Simulation summary

[hybrid DFT (HSE06)] AlV3O9 (space group C2/c): electronic contribution to the dielectric constant = 3.49, index of refraction (n) = 1.87, double refraction = 0.038, sub-bandgap reflectance = 0.092, optical polarizability = 20.5 Å³ per formula unit
[hybrid DFT (HSE06)] ZnInAlSe4 (space group I-4): electronic contribution to the dielectric constant = 6.14, index of refraction (n) = 2.48, double refraction = 0.007, sub-bandgap reflectance = 0.181, optical polarizability = 26.5 Å³ per formula unit
[DFT (r2SCAN)] marcasite FeS2: electronic contribution to the dielectric constant = 15.3, ε_ionic = 3.39, index of refraction (n) = 3.91, double refraction = 0.357, sub-bandgap reflectance = 0.351, optical polarizability = 7.98 Å³ per formula unit [experiment: FeS2 (Pa-3): electronic permittivity 21.32 (infrared reflectivity oscillator fit), refractive index 2.6 (at 550 nm)]
[r²SCAN+U and HSE06] BaCoP2O7 (space group P-1): electronic contribution to the dielectric constant = 2.82, ε_ionic = 5.60, index of refraction (n) = 1.68, double refraction = 0.046, sub-bandgap reflectance = 0.064, optical polarizability = 13.0 Å³ per formula unit